DFT results

Formula; Case; Method; Remark; Result
antiparallel bilayer CaI2 with AbC AcB stacking; bottom-up stacking notation, uppercase anions; DFT-LDA; not checked against measurements; "vdW gap d_vdW (atomic plane to atomic plane) 3.278 Å; change in electrostatic potential from the bottom vacuum to the top vacuum -3.1 mV; interlayer C-mode frequency (rigid-layer approximation) 13.3 1/cm; interlayer breathing mode frequency in the rigid-layer approximation 26.5 1/cm; change in average atomic-site electrostatic potential from the bottom layer to the top layer -5.0 mV"
a bilayer of boron phosphide on MoSSe (S-Mo-Se from the bottom) in AbA Ba stacking; sites lettered from the bottom, anions in capitals, strained to a common lattice; optB86b-vdW; "not checked against measurements; sensitive to the choice of valence shells"; vdW gap d_vdW (atomic plane to atomic plane) 3.526 Å
a parallel bilayer of MgCl2 on HfS2 in AbC AbC stacking; sites lettered from the bottom, anions in capitals, strained to a common lattice; optB86b-vdW; not checked against measurements; "vdW gap d_vdW (atomic plane to atomic plane) 3.056 Å; change in electrostatic potential from the bottom vacuum to the top vacuum 100.9 mV; interlayer C-mode frequency (rigid-layer approximation) 18.9 1/cm; interlayer breathing mode frequency in the rigid-layer approximation 38.7 1/cm"